Computed values

Formula, Case, Theory, Remark, Result
amorphous oxide with a metal composition of In:Ga:Zn = 1:3:6, "O atom (neighbours Ga at 1.86 Å (which has 4 O), Zn at 1.95 Å (4 O), Zn at 2.06 Å (4 O), Zn at 2.25 Å (5 O); 2.39 Å from the defect) at interstitial H (charge 0; as H on metal; nearest metals Zn at 1.8 Å, Ga at 2.8 Å, Zn at 2.9 Å, Zn at 3.0 Å and Zn at 3.2 Å)", r²SCAN, a learned potential made the glass; the structure isn't a minimum in HSE06; this form is never the stable one in HSE06, local s spin magnetization inside the PAW sphere 0.002 electrons; p-projected spin density integrated over the atomic PAW sphere 0.053 electrons
"the aqueous conversion of [ZrCl3(H2O)4]⁺ (pentagonal bipyramidal, singlet) to [ZrCl3(H2O)3]⁺ (octahedral, singlet)", balanced by liquid water, r2SCAN-D4/SMD//B3LYP-D4 with no outer waters, not checked against measurements, standard Gibbs energy change at 25 °C 4.1 kJ mol⁻¹
amorphous SiO2 capacitor with TiN(001) electrodes and 1.7 excess O atoms per nm², model's 24 N atoms bonded to five Ti in the electrode in a stack, PBEsol on r2SCAN geometries, atoms' shifts narrowly missed their lab check; one small model of the interface, "mean initial-state N 1s binding energy shift relative to the electrode-interior average -0.47 eV; minimum initial-state contribution to the N 1s binding-energy shift, measured from the mean line inside the electrode -0.66 eV; maximum initial-state contribution to the N 1s binding-energy shift, measured from the mean line inside the electrode -0.33 eV"
amorphous oxide with a metal composition of In:Ga:Zn = 1:4:1, "Ga atom (bonded to 4 O; 3.72 Å from the defect) at an O vacancy holding one H (charge +1; as H on metal; the missing O was bonded to 3 Ga; nearest metals Ga at 1.8 Å, Ga at 2.0 Å, Ga at 2.2 Å, Ga at 3.1 Å and Zn at 3.1 Å)", LAK on r2SCAN geometries, "such values missed their lab check; a learned potential made the glass; the sign means little, as η is near 1", NQCC C_Q for Ga-71 -27.0 MHz